DFT results

According to vdW-DF-C09, the (001) face of monoclinic ordered Zr0.5Ti0.5Si2 (#13) (6.4-Å-thick slab) has a density of states within about 0.2 eV of the Fermi level of 0.490 states/eV per atom. At the DFT (PBEsol) level, CuPt-ordered In0.5Ga0.5Sb (#160) shows a lattice constant a of 4.465 Å and a lattice constant c of 21.98 Å. In experiments on CdSe (P63mc), the electron affinity is 4.95 eV (approximate value). At the HSE06+D3(BJ) level, the (10-10) face of wurtzite cadmium selenide (15.2-Å-thick slab) shows an electron affinity of 4.37 eV. According to AM05, the (0001) surface of corundum-type V2O3 (R-3c) (9.6 Å film) (remark: doubtful: it includes the strain energy of another functional's geometry) has a surface energy of 1.71 J/m².